DFT results

## TlAcSe2 (10-10) [R-3m], 13.0 Å film
HSE results
surface energy: 0.55 J/m2

## Mg2Ba3 (101) [P4/mmm], 16.8 Å film
GGA-PBEsol results
surface energy: 0.51 J/m2

## Ni2CoFe (11-20) [P-3m1], 3.7 Å film
optB88-vdW results
remark: doubtful: it includes the strain energy of another functional's geometry
surface energy: 2.74 J/m2

## Bi2AuRb2Cs3 (10-10) [R-3m], 9.1 Å film
optB88-vdW results
remark: doubtful: it includes the strain energy of another functional's geometry
surface energy: 0.38 J/m2

## GaIn2PSb2 (100) [I-4m2], 10.9 Å film
mBEEF results
remark: doubtful: it includes the strain energy of another functional's geometry
surface energy: 0.49 J/m2

## Al5Ni3PtRu (110) [P4mm], 8.4 Å film
HSE results
remark: doubtful: it includes the strain energy of another functional's geometry
surface energy: 1.76 J/m2

## GaPd6Ca2 (001) [C2/m], 17.6 Å film
HSE results
remark: doubtful: it includes the strain energy of another functional's geometry
surface energy: 0.86 J/m2

## Al2InP2Sb (11-20) [P3m1], 8.1 Å film
SevenNet-0 (machine-learned potential) results
surface energy: 0.44 J/m2